DFT results

According to RPBE//rev-vdW-DF2, the reaction MoF6* → MoF5* + F* on Mo(321) precovered with 10.8 H per nm² (1.11 nm² cell) (remark: further bonds break past the saddle) has an apparent activation energy relative to the gas-phase reactant of -1.02 eV.
At the rev-vdW-DF2 level, the reaction Ru(C6H6)(chd)* → Ru(cyclo[CCHCHCHCHCH])(chd)* + H* on Ru(0001) precovered with 5.0 O per nm² (1.59 nm² cell, chd: 1,3-cyclohexadiene) (remark: this method missed its lab check on clean surfaces' barriers; any barrier to entering the layer is left out) shows an apparent activation energy relative to the gas-phase reactant of -1.07 eV.